Computed values

monoclinic CaHfP2O8 (C2/m) was studied in r²SCAN shifted to the HSE06 gap, where its RI at 589 nm (along b) equals 1.67, its index of refraction at 40° to the a-axis for a wavelength of 589 nm equals 1.70 and its n(589 nm) at 41° from c equals 1.72. orthorhombic BiMg2O6As (Cmcm) was studied in r²SCAN shifted to the HSE06 gap + spin-orbit coupling, where its n (E ∥ a, λ = 589 nm) equals 1.93, its RI at 589 nm (along b) equals 1.87 and its refractive index at 589 nm for light polarized along c equals 1.97. Within r²SCAN+rVV10 shifted to the HSE06 gap, monoclinic In2GeTe6 (C2/c) is found to have a RI at 589 nm (along b) of 3.56, a principal refractive index at 589 nm (axis nearly normal to the ab plane) of 3.78 and an index of refraction at 3° to the a-axis for a wavelength of 589 nm of 4.64. trigonal MgTlIO6 (P312) was studied in r²SCAN shifted to the HSE06 gap, where its refractive index perpendicular to the c axis at 589 nm equals 2.17 and its refractive index at 589 nm for light polarized along c equals 2.25. AgGe2O2(AsO4) (C2/c) was studied in r²SCAN shifted to the HSE06 gap, where its index of refraction at 24° to the a-axis for a wavelength of 589 nm equals 1.91, its RI at 589 nm (along b) equals 1.94 and its n(589 nm) at 39° from c equals 2.03. NiFe(PO4)2 (R3) was studied in r²SCAN+U shifted to the HSE06 gap, where its refractive index perpendicular to the c axis at 589 nm equals 1.69 and its refractive index at 589 nm for light polarized along c equals 2.20. trigonal TlTaP2O8 (P-3m1) was studied in r²SCAN shifted to the HSE06 gap, where its refractive index perpendicular to the c axis at 589 nm equals 1.79 and its refractive index at 589 nm for light polarized along c equals 1.80. C12H10O2 (P-1) was studied in r²SCAN+rVV10 shifted to the HSE06 gap, where its index of refraction at 589 nm along a principal axis tilted 21° from b equals 1.57, its n(589 nm) at 27° from c equals 1.92 and its index of refraction at 41° to the a-axis for a wavelength of 589 nm equals 2.08. SrYAgSe3 (P21/m) was studied in r²SCAN+rVV10 shifted to the HSE06 gap, where its n(589 nm) at 17° from c equals 2.72, its index of refraction at 31° to the a-axis for a wavelength of 589 nm equals 2.76 and its RI at 589 nm (along b) equals 2.82. CrGe2Br6 (C2/m) was studied in r²SCAN+U+rVV10 shifted to the HSE06 gap, where its index of refraction at 29° to the a-axis for a wavelength of 589 nm equals 2.14, its n(589 nm) at 33° from c equals 2.28 and its RI at 589 nm (along b) equals 2.28. triclinic C30H28N2NiS4 (P-1) was studied in r²SCAN+rVV10 shifted to the HSE06 gap, where its index of refraction at 589 nm along a principal axis tilted 54° from b equals 1.73, its index of refraction at 53° to the a-axis for a wavelength of 589 nm equals 1.82 and its index of refraction at 38° to the a-axis for a wavelength of 589 nm equals 2.07. tetragonal AuYTe2 (P-421m) was studied in r²SCAN+rVV10 shifted to the HSE06 gap, where its refractive index perpendicular to the c axis at 589 nm equals 4.32 and its refractive index at 589 nm for light polarized along c equals 4.20.